Calculations on the cesium rubidium platinum chloride CsRbPtCl6 (F-43m) with MACE-MPA-0 (machine-learned potential) yield a mean atomic volume of 33 Å3/atom. Calculations on Fe2NiPt5 intermetallic (I4/mmm) with PET-OMat-S (machine-learned potential) yield a v_t (polycrystal) of 2.366 km/s and a Debye temperature (elastic) of 322.1 K. Calculations on In3Ga2P3As2 (Cm) with PBE yield a lowest ω_opt(Γ) (< 0 if imaginary) of 48.66 1/cm. Calculations on the hcp rhenium (10-10) surface (11.9-Å-thick slab) with PBEsol yield a density of states within about 0.2 eV of the Fermi energy of 0.845 states/eV per atom.